According to GGA-PBEsol, MgZnHfTiN₄ in P2/m (biaxially strained by +2.4% in the (001) plane) (remark: without LO-TO splitting) has a highest phonon wavenumber at q = 0 (without LO–TO splitting) of 661 cm-1.